Calculated properties

ZnGeN₂ (zinc germanium nitride) (space group R3̄m); PBEsol on HSE06 bands + spin-orbit coupling (remark: doubtful); μ_h in the basal plane at 300 K 51.80 cm²/(V s); μ_h along c at 300 K 92.25 cm²/(V s); average hole mobility in the strained plane at 300 K 51.80 cm²/(V s); mobility of holes along the normal to the strained plane at T = 300 K 92.25 cm²/(V s)